CoNiW₂P₄ in P3̄m1
functional: PBEsol+DMFT
largest lasting moment of a d shell in the paramagnet: 0.080 μB
largest instantaneous moment of a d shell: 1.309 μB
mass enhancement of the quasiparticles: 1.120

MgCd₅Te₆ in P2, neutral Cd_Te (next to 4 Cd), 24-atom simulation cell
functional: DFT-PBEsol
calculated gap between filled and empty levels: 0.000 eV

Ti₃S₅Te in P3m1
functional: HISS
density of states within about 0.4 eV of the Fermi level: 0.229 states/eV per atom

Nb₃Ni in Pm3̄n
functional: SOGGA
calculated band gap: 0.00 eV

Zr₃ZnO in Cmcm, (110) facet, 6.5 Å thick film
functional: DFT (LDA)
density of states within about 0.2 eV of the Fermi level: 1.117 states/eV per atom

NbW3Se8 in Imm2
functional: DFT-r2SCAN
density of states within about 0.4 eV of the Fermi level: 0.266 states/eV per atom

Y₄PtSe₂S in P2/m
functional: DFT-HSE06
density of states within about 0.4 eV of the Fermi level: 0.443 states/eV per atom

Ag₈CuSn₂ in C2/m
functional: DFT-HSE06
density of states within about 0.4 eV of the Fermi level: 0.243 states/eV per atom